ωB97X-D3(BJ) run on protolytic ligand substitution of PtF6(g) with CH3CH(CH3)OH(g) that produces Pt(CH3CH(CH3)O)F5(g) and releases HF(g) (remark: a species has a lower, rearranged form) finished: distance between the newly bonded Pt and O atoms in the first product = 2.00 angstrom, Mayer bond order of the new Pt-O bond in the first product = 0.60, Hirshfeld partial charge on the Pt atom of the first product = 0.90 e